Calculated properties

With r²SCAN, we obtain for SrMg4Au in Pmma a formation energy from the elements of -0.34 eV per atom.
Calculations on Cu₆ZnFe₂Sn₃S₁₂ in I4̄ with r²SCAN yield a shear elastic modulus of 30.2 GPa, a Young's modulus of 79.9 GPa, a negative ratio of transverse to axial strain of 0.32, a volumetric mass density of 4.54 g/cm^3, a bulk modulus −V(∂P/∂V) of 76.0 GPa and a universal anisotropic index of 0.96.